DFT results

ScInGe2O7 (space group C2, monoclinic), ordered, space group C2, 33% unlike pairs by MACE-MPA-0 (machine-learned potential) → total energy minus that of the C2 configuration in which 100% of pairs are unlike -1.413 meV per atom